Simulation summary

According to r²SCAN, HfZrPt4Al2 (P-6m2) has a ρλ along the worst axis of 28.1 ×10⁻¹⁶ Ω m².